First-principles data

crystal  space group  system  measured  method  remark  electron affinity [eV]
monoclinic MgSiO$_3$  C2/m  (100) face, slab thickness = 6.2 Å  -  vdW-DF  -  2.8
rock-salt CsCl  Fm-3m  (110) surface, 7.3 Å film  -  PBEsol+D3(BJ)  -  1.3
orthorhombic CdSb  Pbca  (010) face, slab thickness = 8.3 Å  -  vdW-DF-cx  -  3.8
trigonal In$_2$AsSb  P3m1  (11$\bar{2}$0) face, slab thickness = 4.4 Å  -  PBE+D3(BJ)  -  3.6
As2Se3  R-3m  sheet, 1 layer  -  PBE+D3(BJ)  -  4.5
hexagonal BiRb$_3$  P6$_3$/mmc  (0001) face, slab thickness = 17.4 Å  -  WC  -  1.3
rhombohedral AlInCdO$_4$  R3m  (11$\bar{2}$0) face, slab thickness = 5.0 Å  -  PBEsol+D3(BJ)  -  4.7
antifluorite Li$_2$Se  Fm$\bar{3}$m  (110) face, slab thickness = 12.8 Å  -  r2SCAN  -  1.8
GeSe  -  2D sheet, -1% in-plane biaxial strain  -  PBE+D3(BJ)  doubtful  3.0
SnSiGe2  R3m  (11-20) surface, 8.2 Å film, hydrogen-capped  -  optB88-vdW  -  3.3
TiO2-II  Pbcn  (001) surface, 9.8 Å film  TiO2 (phase not stated): electron affinity = 4.1 eV (from conduction band minimum versus vacuum)  r2SCAN  -  4.4
AlGa$_2$P$_3$  -  (010) slab, t$_{film}$ ≈ 12 Å, surface ∥ parent {110}_cubic  -  revPBE  -  4.2
PtMnS$_4$  -  2D sheet  -  LDA  -  5.9
AlSb  F-43m  (110) surface, 10.9 Å film  electron affinity = 3.65 eV (single crystal, (110) face, photoelectric threshold minus gap)  HSE06  -  4.2
ScN  -  (001) slab, thickness: approx. 11 Å  -  PBE  -  3.5
GeSiO4  Pmn21  (100) surface, 8.3 Å film  -  HSE06@PBE  -  5.3
cubic KI  Pm$\bar{3}$m  (110) face, slab thickness = 9.2 Å  KI (Fm-3m): electron affinity = 1.2 eV  r2SCAN  -  1.5
tetragonal B$_2$AlN$_3$  I$\bar{4}$m2  (100) face, slab thickness = 8.2 Å  -  SCAN  -  3.8
LiGaCl4  C2/m  sheet, 2 layers  -  HSE06@PBE  -  4.2
rhombohedral AgP$_2$BiSe$_6$  R$\bar{3}$  2D sheet, number of layers: 1  -  PBE0@PBE  doubtful  3.5
rhombohedral In$_2$TeSe  R3m  2D sheet, number of layers: 1  -  PBE+D3(BJ)  doubtful  4.4
WS$_2$  -  2D sheet, +1.2% in-plane biaxial strain  -  PBE  -  3.9
tetragonal HfSrO$_3$  -  (100) face, slab thickness = 11.6 Å  -  PBE  -  2.2
cubic AlAs  -  (110) face, slab thickness = 6.1 Å  AlAs (F-43m): electron affinity = 3.5 eV (300 K)  LDA  -  5.3